We ran r²SCAN on Ga2MgTe4 (#121) and found that its powder SHG coefficient is 56.8 pm/V, its d_max for E(2ω) ∥ E(ω) is 77.7 pm/V and its Miller δ is 0.163 pm/V.
We ran r²SCAN on Mg4SiS6 (#9) and found that its powder SHG coefficient is 0.94 pm/V, its d_max for E(2ω) ∥ E(ω) is 1.82 pm/V and its Miller δ is 0.028 pm/V.